{"formula": "Si_C near the 4H-SiC(1-100)/SiO2 interface", "case": "5.6 Å into the 4H-SiC from interface 2, at a site bonded to 4 Si", "xc": "HSE06", "remark": "one site in one model; shallow levels aren't counted", "stable charge with the Fermi level at the VBM of 4H-SiC [e]": 1, "stable charge with the Fermi level at the CBM of 4H-SiC [e]": 0.00}